Compound  Case  Method  Remark  Result
RhCl(CO) adsorbed on a MnP-type RhSi(011) slab (axes b < a < c), Si-terminated and precovered with 15.2 Si per nm²  1.58 nm² cell  rev-vdW-DF2  an adsorbed state may be short-lived  shortest Rh-Si distance (adsorbate Rh, surface Si) 2.30 Å; shortest Cl-Si distance (adsorbate Cl, surface Si) 2.20 Å; Rh–C bond length in the adsorbate 1.87 Å; C–O bond length in the adsorbate 1.16 Å; Rh–Cl bond length in the adsorbate 2.58 Å
Rh(Me-amd)(CO)2 adsorbed on Rh(111) precovered with 10.2 Si per nm²  1.57 nm² cell, Me-amd: N,N'-dimethylacetamidinate  rev-vdW-DF2  the surface itself rearranges  shortest Rh-Si distance (adsorbate Rh, surface Si) 2.41 Å; shortest N-Si distance (adsorbate N, surface Si) 1.78 Å; longest C–N bond in the adsorbed species 1.48 Å; C–C bond distance in the adsorbate 1.51 Å; Rh–N bond length in the adsorbate 2.29 Å; longest Rh–C bond in the adsorbed species 1.96 Å